| compound | space group | case | theory | remark | result |
|---|---|---|---|---|---|
| CaAgSb | Pnma | C on Sb's site, in the growth that favours it most | r²SCAN with HSE06 band edges | - | E_form (E_F at midgap) 3.03 eV |
| FeTa3S6 | P6322 | neutral S vacancy, S-rich | r²SCAN | - | ΔE_f 3.73 eV |
| 4H-SiC | P63mc | F on C's site next to vanadium (V, which isn't a vacancy) on Si's site | r²SCAN | at or just beyond a band edge in HSE06 | (−/2−) double acceptor level above the valence band 2.72 eV |
| MnPt7 (110) | Fm-3m | outermost layer MnPt3, subsurface 4 Pt | r²SCAN | - | work function φ 4.84 eV |
| wurtzite AlN | P63mc | yttrium-boron pair (YAl–BAl) | HSE06 | - | binding energy (B_Al⁺ + Y_Al⁰ ⇌ (B_Al-Y_Al)⁺, energy cost of separating the pair) 0.76 eV; binding energy (B_Al⁰ + Y_Al⁰ ⇌ (B_Al-Y_Al)⁰, energy cost of separating the pair) 0.41 eV; binding energy (B_Al⁰ + Y_Al⁰ + e⁻ ⇌ (B_Al-Y_Al)⁻, energy cost of separating the pair) 0.51 eV |
| FeSe2 | Pa-3 | S on Se's site | r²SCAN with HSE06 band edges | - | luminescence band width at 300 K for capture of a hole by the defect with charge 0 0.18 eV |
| τ-Nb2Co21B6 (100) | - | outermost layer half a plane of Nb, subsurface B | r²SCAN | - | work function φ 3.88 eV |
| Ba2GeS10Sb4 | P42/mbc | Eu substituting for Sb, Wyck. 8h, x/a = 0.04, y/b = 0.84, z/c = 0, allowed chemical potentials that minimize the defect's E_f | r²SCAN+rVV10 with HSE06 band edges | - | formation energy E_f of the defect with charge 0 for a Fermi level at the top of the valence band 0.38 eV; formation energy E_f of the defect with charge -1 for a Fermi level at the top of the valence band 1.09 eV; formation energy E_f of the defect with charge -2 for a Fermi level at the top of the valence band 3.02 eV |
| NiPdSi (10-10) | P-62m | outermost layer Pd, subsurface Si | r²SCAN | - | work function φ 4.74 eV |
| YCu2 | Imma | isolated Si solute atom | r²SCAN | it replaces Cu; with a chemical potential of -0.25 eV for the replaced atom | heat of solution ΔH_sol from the pure element -1.45 eV |
| beta-Si3N4 | P63/m | oxygen-boron pair (O_i–B_Si) | HSE06 | B_Si–O_i(0) can rearrange into a lower defect; B_Si–O_i can rearrange into a lower defect | binding energy (B_Si⁰ + O_i⁰ ⇌ (B_Si-O_i)⁰, energy cost of separating the pair) 1.13 eV |
| Dion–Jacobson CsBa2Ta3O10 | - | cesium antisite on the barium site (CsBa) | r²SCAN with HSE06 band edges | further charges may be stable | PL band width W(300 K) for electron capture by the 0 state 0.66 eV |
| Ta3PdCu | I4mm | (103) surface, ending in half a plane of Ta over Cu | r²SCAN | - | work function φ 4.21 eV |
| Ag5(PO4)Se | P4/nmm | hydrogen interstitial (H_i), defect formation energy minimized over growth conditions | r²SCAN with HSE06 band edges | - | E_form (E_F at midgap) 0.73 eV |
| ScMgAu2Zn2 (0001) | P-3m1 | outermost layer half a plane of Mg, subsurface AuZn | r²SCAN | - | mean of the two principal surface stresses (tension positive) 0.6 N/m |
| La3CuSiS7 | P63 | magnesium at the copper position (MgCu), defect formation energy minimized over growth conditions | r²SCAN with HSE06 band edges | - | E_form (E_F at midgap) 0.23 eV |
| PuTeCl | P21/m | - | r²SCAN+rVV10 | - | energy above the hull (EAH) 49 meV per atom; cohesive energy per atom 4.36 eV atom⁻¹; crystal density 6.97 g/cm3; spin-orbit-corrected formation energy per atom -1.816 eV atom⁻¹ |
| Ba3SrS4 (001) | P4/mmm | outermost layer SrS, subsurface BaS, from the bulk band edges | r²SCAN+rVV10 | - | E_vac − E_CBM 2.59 eV |
| Ca6Bi2AsP | P21/c | oxygen at the phosphorus position (OP) | DD-RSH-CAM | - | (+/0) donor level above the valence band 1.49 eV; (+/0) donor level below the conduction band 0.00 eV |
| perovskite SrIrO3 | Pnma | dilute Sc solute | r²SCAN | it replaces Ir | enthalpy of dissolution per solute atom at saturation -0.44 eV; volume change 3.4 Å³ per solute atom |
| zinc-blende GaP | - | vacancy-cadmium pair (VP–CdGa) | HSE06 | v_P can rearrange into a lower defect | binding energy (Cd_Ga⁻ + V_P³⁺ ⇌ (Cd_Ga-V_P)²⁺, energy cost of separating the pair) 1.57 eV; binding energy (Cd_Ga⁻ + V_P⁺ ⇌ (Cd_Ga-V_P)⁰, energy cost of separating the pair) 1.32 eV; binding energy (Cd_Ga⁻ + V_P⁰ ⇌ (Cd_Ga-V_P)⁻, energy cost of separating the pair) 1.07 eV; binding energy (Cd_Ga⁻ + V_P⁻ ⇌ (Cd_Ga-V_P)²⁻, energy cost of separating the pair) 0.42 eV |
| beta-SeO2 | Pmc21 | hydrogen interstitial (H_i), defect formation energy minimized over growth conditions | r²SCAN+rVV10 with HSE06 band edges | The perfect crystal gains by a distortion that a defect or a carrier set off in another calculation, so it is probably unstable at 0 K, and these numbers are for the undistorted form | E_form (E_F at midgap) 0.66 eV |
| monoclinic HfO2 | - | hydrogen-fluorine pair (H_i–F_i) | r²SCAN | F_i–H_i can rearrange into a lower defect; F_i can rearrange into a lower defect | binding energy (F_i⁻ + H_i⁺ ⇌ (F_i-H_i)⁰, energy cost of separating the pair) 0.68 eV; binding energy (F_i⁻ + H_i⁻ ⇌ (F_i-H_i)²⁻, energy cost of separating the pair) -0.08 eV |
| Cu2Mn3O8 | C2/m | (110) surface, ending in O over O and Cu | r²SCAN+U | - | calculated energy gap at the surface 0.77 eV |
| GaxRu1−xAs (x = 0.933) | F-43m | random substitutional alloy | HSE06 | - | calculated energy band gap 0.85 eV |
| ScGa7N8 | Cm | carbon at the nitrogen position (CN), 2a site at (0.69, 0, 0.0) | HSE06 | further charges may be stable | (3+/0) transition level above the valence band 0.50 eV; (3+/0) transition level below the conduction band 2.88 eV; (0/−) acceptor level above the valence band 1.00 eV; (0/−) acceptor level below the conduction band 2.38 eV |
| CaFe4O6 (130) | Cmcm | outermost layer half a plane of CaO, subsurface O, from the bulk band edges | r²SCAN+U | - | E_vac − E_CBM 2.62 eV |
| M-LiTa3O8 (110) | - | outermost layer O, subsurface O, from the bulk band edges | r²SCAN | - | E_vac − E_CBM 5.39 eV |
| diamond cubic Si | - | carbon-phosphorus pair (C_i–P_Si) | HSE06 | - | (+/0) donor level above the valence band 0.26 eV; (+/0) donor level below the conduction band 0.88 eV; (0/−) acceptor level above the valence band 0.71 eV; (0/−) acceptor level below the conduction band 0.43 eV |
| Cd2ZnTe2Se | Cmc21 | nitrogen at the tellurium position (NTe) | r²SCAN+rVV10 with HSE06 band edges | - | (0/−) acceptor level above the valence band 0.06 eV; (0/−) acceptor level below the conduction band 1.69 eV |
| c-In2O3 | - | vacancy-tungsten pair (VIn–WIn) | HSE06 | the host may rearrange around W_In–v_In(+3) | (3+/0) transition level above the valence band 1.22 eV; (3+/0) transition level below the conduction band 1.38 eV |
| MgCdGe2As4 | I-4 | lithium at the magnesium position (LiMg) | HSE06 | - | (0/−) acceptor level above the valence band 0.02 eV; (0/−) acceptor level below the conduction band 1.09 eV |